DFT results

Q: What does MACE-MPA-0 (machine-learned potential) give for In2RbCsO2 (No. 8)?
A: The cell volume per atom is 28.8 A^3/atom.

Q: What does OFR2 give for AuPdCa2 (No. 71)?
A: The cell volume per atom is 22.0 A^3/atom.

Q: What does PET-OMAD-S (machine-learned potential) give for SnIn3Ba2 (No. 8) (remark: doubtful: it relaxed to a cell whose proportions differ from the given one's by over 8%)?
A: The cell volume per atom is 31.5 A^3/atom.

Q: What does BEEF-vdW give for Al2In2N3P (No. 8)?
A: The cell volume per atom is 15.6 A^3/atom.

Task: estimate the MACE-MPA-0 (machine-learned potential) result for SnCdPAs (No. 160).
Answer: cell volume per atom 27.9 A^3/atom

Q: What does LDA give for Al2MnS2Se2 (No. 1)?
A: The cell volume per atom is 21.7 A^3/atom.

Task: estimate the r2SCAN result for Cu2GeTe3 (Imm2) (-1% biaxial strain in the (010) plane).
Answer: cell volume per atom 26.5 A^3/atom

Q: What does PET-MAD-S 1.6+D3(BJ) (machine-learned potential) give for CdHg5S4Te2 (P3m1) (+3% uniaxial strain along [11-20])?
A: The cell volume per atom is 28.6 A^3/atom.